First-principles data

When B on Ga's site next to Be on Ga's site in wurtzite GaN in P63mc (charge 0, Cs symmetry, local vibrational mode: the 11th highest of 11, in a phonon gap) is calculated with DFT-r2SCAN, the share of the mode's kinetic energy (on an N 1.60 Å from the defect's B) is 0.53, the share of the mode's kinetic energy (on the defect's B) is 0.10, the share of the mode's kinetic energy (on an N 1.67 Å from the defect's B) is 0.06 and the share of the mode's kinetic energy (on the defect's Be) is 0.03.

We ran DFT-r2SCAN on the point defect P_i in ZB indium phosphide (charge +1, Cs symmetry, local vibrational mode: the 6th highest of 7 found about its light atoms, mostly of atoms other than the defect's P, in a phonon gap) and found that its share of the mode's kinetic energy (on a P 2.23 Å from the defect's P, the higher in share of 2 such) is 0.39, its share of the mode's kinetic energy (on a P 2.23 Å from the defect's P, the lower in share of 2 such) is 0.38, its share of the mode's kinetic energy (on a nearby In, the higher in share of 2 such) is 0.07, its share of the mode's kinetic energy (on a nearby In, the lower in share of 2 such) is 0.06 and its share of the mode's kinetic energy (on the defect's P) is 0.02.